orthorhombic O3 Sr1 Zn2 in Cmc21
functional: HSEsol
net magnetization: 0.00 μ_B/atom

triclinic Br12 Cu5 Na1 in P-1
functional: r²SCAN+rVV10
calculated bandgap energy: 0.26 eV

triclinic Ag1 Mg7 O16 V8 in P-1
functional: DFT-r2SCAN
net magnetization: 0.00 μ_B/atom

orthorhombic Ge1 Ti3 in Cmcm, NM calculation
functional: r²SCAN+rVV10
average volume per atom: 16.4 Å^3/atom